We ran DFT-LDA on the point defect As_Al⁰ (next to 2 As and 2 Sb) in Al4As3InSb2 (Cm) (30-atom cell, from the pure elements) (remark: doubtful: it includes the strain energy of another functional's geometry) and found that its formation energy is 1.64 eV.

We ran GGA-PBEsol on Ni2Ge (dinickel germanide) (P6_3/mmc) and found that its DOS within ~0.4 eV of EF is 0.576 states/eV per atom.

When the point defect v_Ga⁰ in GaInN4Sc2 (R3m) (32-atom cell) is calculated with GGA-PBEsol (remark: doubtful: the moment doesn't fit the electron count, so bands are partly filled on this k-mesh), the total magnetic moment per cell is 1.503 μB and the maximum local spin moment is 0.373 μB.

When Nb substituting for Zr (next to 3 Si and 4 Zn) in Zr2ZnSi (C2) (1 in 14) is calculated with GGA-PBEsol, the DOS within ~0.4 eV of EF is 0.652 states/eV per atom.

When the (11-20) surface of KNaCu2Te2 (P-3m1) (8.8 Å film) is calculated with GGA-PBEsol, the surface energy is 0.45 J m-2.

When the point defect Sc_Nb in cubic Laves phase Cr2Nb (1 in 8) is calculated with PET-OMAD-S (machine-learned potential), the substitution energy is 0.21 eV.

When Cl substituting for P (next to 4 Hf and 2 Sc) in Sc3Hf5P8 (R-3m) (12.5% Cl) is calculated with GGA-PBEsol, the DOS within ~0.4 eV of EF is 0.339 states/eV per atom.

When Ta4NbPt (Amm2) is calculated with r²SCAN, the calculated energy band gap is 0.00 eV.